Calculations on a pair made of the F interstitial and Cl substituting for O (F(i)–Cl(O)) in m-zirconium(IV) oxide (in its lowest form at each charge) with hybrid DFT (HSE06) (remark: the supercell may bias an open shell's anisotropy; not checked against measurements) yield a min eig(P_ij), elastic dipole tensor, q = -1, E_F − E_VBM = 0 (positive for expansion) of 9.2 eV, an intermediate principal double-force moment of the defect (elastic dipole, positive = expansive), charge -1, Fermi level at the top of the valence band of 12.2 eV and a largest elastic dipole eigenvalue at charge -1, Fermi energy at the valence-band maximum (positive if the lattice expands) of 18.3 eV.
Calculations on interstitial Ta in α-Al2O3 in R-3c (in its lowest form at each charge) with hybrid DFT (HSE06) (remark: the same atoms are lower as another defect; a doubtful state; the supercell may bias an open shell's anisotropy; not checked against measurements) yield a min eig(P_ij), elastic dipole tensor, q = +4, E_F − E_VBM = 0 (positive for expansion) of 26.4 eV, an intermediate principal double-force moment of the defect (elastic dipole, positive = expansive), charge +4, Fermi level at the top of the valence band of 26.4 eV and a largest elastic dipole eigenvalue at charge +4, Fermi energy at the valence-band maximum (positive if the lattice expands) of 67.5 eV.